According to r2SCAN, the (11-20) surface of TiNb3CN3 (R3m) (6.2 Å film) has a density of states within about 0.2 eV of the Fermi level of 0.432 states/eV per atom. According to r2SCAN, an Y3RhPd2InSn2(110) slab (Amm2) (t_film = 5.3 Å) has a density of states within about 0.2 eV of the Fermi level of 0.701 states/eV per atom. At the HSE06 level, a slab model of the (100) surface of ZrVSb (ca. 8 Å thick, in the ordered crystal's own setting) shows a density of states within about 0.2 eV of the Fermi level of 0.432 states/eV per atom. According to r2SCAN, a slab model of the (10-10) surface of Li3YAs2 (~11 Å thick, indexed on the ordered crystal's axes, outermost Li replaced by In) has a density of states within about 0.2 eV of the Fermi level of 0.238 states/eV per atom. At the LDA level, Cu3Al4 (R-3m) shows a density of states within about 0.2 eV of the Fermi level of 0.329 states/eV per atom. At the HSE06+D3(BJ) level, an isolated sheet of Ni5AsTe2 (I4/mmm) (1 ML) shows a density of states within about 0.2 eV of the Fermi level of 0.376 states/eV per atom. At the BLYP level, a slab model of the (110) surface of ScPtAgZn (≈9-Å-thick layer) (remark: doubtful) shows a density of states within about 0.2 eV of the Fermi level of 0.513 states/eV per atom. At the r2SCAN level, TiVMoPt (F-43m) shows a density of states within about 0.2 eV of the Fermi level of 1.056 states/eV per atom and a mean Fermi velocity of 2.527 10⁵ m/s. At the HSE06 level, a RhNi3Si2(110) slab (Pmc21) (t_film = 9.6 Å) shows a density of states within about 0.2 eV of the Fermi level of 0.309 states/eV per atom. At the PBEsol level, a PtNi8(100) slab (I4/mmm) (t_film = 15.0 Å) shows a density of states within about 0.2 eV of the Fermi level of 1.694 states/eV per atom, a spin polarisation near the Fermi level of -74.65 % and a largest spin moment on one atom of 0.782 μB. According to r2SCAN, an Au4Zn(10-11) slab (R-3m) (t_film = 7.5 Å) has a density of states within about 0.2 eV of the Fermi level of 0.321 states/eV per atom. At the PBEsol level, the (110) surface of Hf5VRu4 (P4/mmm) (9.1 Å film) (remark: doubtful) shows a density of states within about 0.2 eV of the Fermi level of 0.729 states/eV per atom, a spin polarisation near the Fermi level of 1.12 % and a largest spin moment on one atom of 1.627 μB. According to rev-vdW-DF2, a Ti3Nb2(001) slab (I4/mmm) (t_film = 14.5 Å) has a density of states within about 0.2 eV of the Fermi level of 1.761 states/eV per atom. According to r2SCAN, TiAl (R-3m) has a density of states within about 0.2 eV of the Fermi level of 1.050 states/eV per atom and a mean Fermi velocity of 3.233 10⁵ m/s. At the PBEsol level, the (101) surface of Hf4FeSi (P4/mcc) (4.1 Å film) shows a density of states within about 0.2 eV of the Fermi level of 1.136 states/eV per atom. At the HSE06 level, the (11-20) surface of Hf2S (P-3m1) (6.8 Å film) shows a density of states within about 0.2 eV of the Fermi level of 0.389 states/eV per atom. According to HSE12, a hexagonal ZrO(10-11) slab (P-62m) (t_film = 10.4 Å) has a density of states within about 0.2 eV of the Fermi level of 0.115 states/eV per atom. At the PBEsol+U level, half-Heusler HoNiBi shows a density of states within about 0.2 eV of the Fermi level of 2.413 states/eV per atom, a mean Fermi velocity of 1.183 10⁵ m/s, a spin polarisation near the Fermi level of -70.01 % and a largest spin moment on one atom of 3.376 μB. At the PBEsol level, a TaNb9(101) slab (P4/mmm) (t_film = 12.8 Å) shows a density of states within about 0.2 eV of the Fermi level of 1.164 states/eV per atom. According to vdW-DF3-opt2, a Sr2AgAl(010) slab (P21/m) (t_film = 4.7 Å) has a density of states within about 0.2 eV of the Fermi level of 0.888 states/eV per atom. According to r2SCAN, a Mg4NiCu(101) slab (P4/mcc) (t_film = 4.0 Å) (remark: doubtful) has a density of states within about 0.2 eV of the Fermi level of 0.504 states/eV per atom. At the HISS level, the (10-11) surface of Ta6Mo (R-3) (8.2 Å film) shows a density of states within about 0.2 eV of the Fermi level of 0.789 states/eV per atom. According to HSE06, a NbW2Mo(110) slab (F-43m) (t_film = 6.7 Å) has a density of states within about 0.2 eV of the Fermi level of 0.812 states/eV per atom. At the r2SCAN+D3(BJ) level, a PtPS(001) slab (P213) (t_film = 8.7 Å) shows a density of states within about 0.2 eV of the Fermi level of 0.335 states/eV per atom.